Mn2Ge (space group P63/mmc), +1% biaxial strain in the (0001) plane, other dimensions held by DFT-HSE06 (remark: doubtful; without LO-TO splitting) → highest phonon wavenumber at q = 0 (without LO–TO splitting) 210 cm-1
tetragonal ZrTaRu (space group I4mm, #107) by AM05 → near-Fermi-level density of states (DOS, window half-width ≈ 0.2 eV) 0.417 states/eV per atom, ⟨v_F⟩ 5.418 10⁵ m/s, free-carrier plasma energy averaged over all directions 4.487 eV, ω_p (basal plane) 4.920 eV, Drude ħω_p (c-axis component) 3.462 eV, direction-averaged resistivity scaling figure of merit (ρ_0λ) 14.94 10⁻¹⁶ Ω m²
orthorhombic In₆PSb₅ (space group C222, #21) by DFT-r2SCAN → cell volume per atom 33 Å³ per atom
3R-tungsten disulfide (space group R3m, #160), applied [11̄00]–[112̄0] shear of +4.5% by MS0 → calculated energy band gap 1.2 eV; vs lab value: unstrained WS2 (3R, R3m): optical gap 2.07 eV